DFT results

| crystal | theory | remark | result |
|---|---|---|---|
| glassy 33.3Ta2O5·49.3TiO2·17.3PbO | r²SCAN+rVV10 | a learned potential made the glass | density 6.761 g/cm³; Young's modulus E 89.0 GPa; average cation CN 5.78; mean bond length 2.052 angstrom; ΔE_form -2.99 eV/atom |
| glassy Si0.63Mg0.37O1.048N0.388 | r²SCAN+rVV10 | a learned potential made the glass | density 2.840 g/cm³; Young's modulus E 124 GPa; average cation CN 4.29; mean bond length 1.831 angstrom; ΔE_form -2.42 eV/atom |
| amorphous Ge50Te45S5 | r²SCAN+rVV10 | a learned potential made the glass | density 5.341 g/cm³; Young's modulus E 30.7 GPa; mean coordination 2.96; mean bond length 2.665 angstrom; ΔE_form 0.0486 eV/atom |
| glassy 34.8Al2O3·51.9SiO2·13.3Sc2O3 | a learned potential | - | density 2.784 g/cm³; total atomic number density 78.14 atoms/nm³; average cation coordination 4.475 |
| glassy 88TiO2·12PbO | r²SCAN+rVV10 | a learned potential made the glass | density 4.628 g/cm³; Young's modulus E 95.1 GPa; average cation CN 5.66; mean bond length 2.029 angstrom; ΔE_form -3.13 eV/atom |
| melt-quenched amorphous Ca50La30Zr20 | r2SCAN meta-GGA | a learned potential made the glass | density 3.560 g/cm³; mean coordination 12.2; mean bond length 3.741 angstrom; ΔE_form 0.168 eV/atom |
| melt-quenched amorphous Fe66B34 | r2SCAN meta-GGA | a learned potential made the glass | density 7.085 g/cm³; mean coordination 12.0; mean bond length 2.388 angstrom; ΔE_form -0.0525 eV/atom |
| glassy Si20As5S75 | a learned potential | - | density 1.859 g/cm³; total atomic number density 33.51 atoms/nm³; mean coordination number ⟨r⟩ 2.463 |
| melt-quenched amorphous W67B33 | r2SCAN meta-GGA | a learned potential made the glass | density 16.35 g/cm³; mean coordination 11.7; mean bond length 2.633 angstrom; ΔE_form 0.0680 eV/atom |
| amorphous Si71B29 oxide | r²SCAN+rVV10 | a learned potential made the glass | density 2.101 g/cm³; Young's modulus E 53.5 GPa; average cation CN 3.70; mean bond length 1.561 angstrom; ΔE_form -2.86 eV/atom |
| glassy Si0.45Y0.35B0.2O1.255N0.314 | r²SCAN+rVV10 | a learned potential made the glass | density 3.518 g/cm³; Young's modulus E 87.0 GPa; average cation CN 4.67; mean bond length 1.956 angstrom; ΔE_form -2.82 eV/atom |
| glassy Ge50S50 | r²SCAN+rVV10 | a learned potential made the glass | density 3.679 g/cm³; Young's modulus E 35.2 GPa; mean coordination 2.96; mean bond length 2.372 angstrom; ΔE_form -0.165 eV/atom |
| amorphous Sb40Ge20Si10S30 | r²SCAN+rVV10 | a learned potential made the glass | density 4.445 g/cm³; Young's modulus E 30.0 GPa; mean coordination 3.04; mean bond length 2.544 angstrom; ΔE_form -0.140 eV/atom |
| glassy Ga24Ge5Se71 | r²SCAN+rVV10 | a learned potential made the glass | density 4.513 g/cm³; Young's modulus E 22.9 GPa; mean coordination 2.80; mean bond length 2.412 angstrom; ΔE_form -0.350 eV/atom |
| amorphous Fe76B17C7 | r2SCAN meta-GGA | a learned potential made the glass | density 7.310 g/cm³; mean coordination 12.0; mean bond length 2.453 angstrom; ΔE_form 0.0690 eV/atom |
| glassy Hf0.52Sc0.24Si0.17Al0.07O0.738N0.738 | r²SCAN+rVV10 | a learned potential made the glass | density 7.206 g/cm³; Young's modulus E 153 GPa; average cation CN 5.37; mean bond length 2.074 angstrom; ΔE_form -2.55 eV/atom |
| glassy 94.7TiO2·5.3Bi2O3 | r²SCAN+rVV10 | a learned potential made the glass | density 4.556 g/cm³; Young's modulus E 110 GPa; average cation CN 5.72; mean bond length 1.988 angstrom; ΔE_form -3.13 eV/atom |
| glassy Si0.73Al0.27O0.658N0.805 | r²SCAN+rVV10 | a learned potential made the glass | density 2.928 g/cm³; Young's modulus E 181 GPa; average cation CN 4.05; mean bond length 1.741 angstrom; ΔE_form -1.90 eV/atom |
| glassy 82.4ZnO·7In2O3·10.7SiO2 | r²SCAN+rVV10 | a learned potential made the glass | density 5.320 g/cm³; Young's modulus E 89.8 GPa; average cation CN 4.24; mean bond length 1.974 angstrom; ΔE_form -1.77 eV/atom |
| glassy Sn5Ge12Te38S45 | r²SCAN+rVV10 | a learned potential made the glass | density 4.203 g/cm³; Young's modulus E 18.2 GPa; mean coordination 2.44; mean bond length 2.454 angstrom; ΔE_form -0.0892 eV/atom |
| glassy 70.1SiO2·29.9B2O3 | r²SCAN+rVV10 | a learned potential made the glass | density 2.048 g/cm³; Young's modulus E 40.7 GPa; average cation CN 3.54; mean bond length 1.522 angstrom; ΔE_form -2.78 eV/atom |
| glassy Ge35Se65 | r²SCAN+rVV10 | a learned potential made the glass | density 4.230 g/cm³; Young's modulus E 16.1 GPa; mean coordination 2.69; mean bond length 2.385 angstrom; ΔE_form -0.199 eV/atom |
| melt-quenched amorphous Fe35Co34Nb17Si14 | r2SCAN meta-GGA | a learned potential made the glass | density 7.875 g/cm³; mean coordination 12.6; mean bond length 2.626 angstrom; ΔE_form -0.0603 eV/atom |
| melt-quenched amorphous Fe56Co20B24 | r2SCAN meta-GGA | a learned potential made the glass | density 7.506 g/cm³; mean coordination 12.1; mean bond length 2.434 angstrom; ΔE_form -0.00353 eV/atom |